Simulation summary

With GGA-PBEsol, we obtain for Sc solute at the Σ13 (510)/[001] symmetrical tilt grain boundary of bcc Mo (one segregated atom for every 0.76 nm² of boundary) (remark: the same calculation in r2SCAN missed its lab check) a solute segregation energy to the lowest-energy site from a substitutional site in bulk Mo (negative if bound) of -0.97 eV.

Calculations on O vacancy close to the GaAs(110)/HfO₂ interface (a-HfO₂, 5.4 Å from interface 1 = upper GaAs(110) surface in contact with HfO₂, 3×Hf coordination) with HSE (remark: one site in one model; a metastable level; the glass itself may hold the carrier; this method missed its lab check) yield an E(+1/0) − E_V, with E_V of GaAs of 1.06 eV, an E_CBM(GaAs) − ε(+1/0) of 0.19 eV, a +1/0 CTL referenced to the VBM of amorphous HfO₂ of 4.46 eV and an E_C − E_t (+1/0, a-HfO₂) of 1.09 eV.